According to SevenNet-l3i5 (machine-learned potential), Hf2V2Si3Ge (space group Pm) has a K_0 of 139 GPa.

According to WC, Li4AsH (space group I41/a) has a calculated direct band gap of 1.343 eV.

According to GGA-PBEsol, hexagonal MoWTaP3 (space group P-6) has a length of lattice vector a of 5.621 angstrom, a c of 3.208 angstrom, a mass per unit volume of 10.47 g/cc and a ⟨d_NN⟩ of 2.458 angstrom.

According to PET-OMAD-S (machine-learned potential), rhombohedral AlGaP2 (space group R3m) (+1.2% equibiaxial strain in (0001)) has an E_strained − E_unstrained of 3.154 meV/atom and an average in-plane stress (tensile positive) of 2.048 GPa.